First-principles data

Be3PbTeSSe2 (space group Cm, no. 8) by HSE06 hybrid DFT → calculated energy gap 2.0 eV
AlB2-type Zn2Sc, biaxially strained by -3% in the (0001) plane, cell otherwise fixed by GGA-PBEsol → calculated energy gap 0.0 eV
Pt5Mn (space group Cmmm, no. 65), biaxially strained by -2% in the (010) plane by HSE06 hybrid DFT → calculated energy gap 0.0 eV
In2P2S2Te5Se (space group P1, no. 1), [010] axis strained uniaxially by +0.5% by HSE06 hybrid DFT → calculated energy gap 1.4 eV